First-principles data

MgSn2CdTe4 (P2/m) by PET-MAD-S 1.6 (machine-learned potential) → incompressibility 42 GPa
CsNbCl6 (F-43m, cubic) by r²SCAN → incompressibility 7 GPa
Pb2Hf2ZrO8 (C2/m, monoclinic) by MACE-MPA-0 (machine-learned potential) → incompressibility 96 GPa
Sr6IrO (P-31m, trigonal) by HSE → incompressibility 17 GPa
CsFe2Bi2 (I4/mmm, tetragonal) by r²SCAN → incompressibility 37 GPa
Hf2PtS6 (R-3, rhombohedral) by rev-vdW-DF2 → incompressibility 36 GPa
TiTa6Nb2 (P-3m1, trigonal) by PET-OMat-S (machine-learned potential) → incompressibility 169 GPa
Mn5Fe3 (Cmmm, orthorhombic) by GGA-PBEsol (remark: doubtful) → incompressibility 228 GPa